First-principles data

When the (100) surface plane of WPt3 [Pmmn, #59] (slab thickness = 6.8 Å) is calculated with HSE06, the work function is 5.3 eV.